[r2SCAN] N at the (11-21)[1-100] symmetric tilt grain boundary in hcp Ru, interstitial, 2.39 solute atoms per nm²: shortest N-Ru distance = 1.91 Å, Bader charge of the N solute = -1.06 e, expansion normal to the boundary, relative to the clean one = 0.12 Å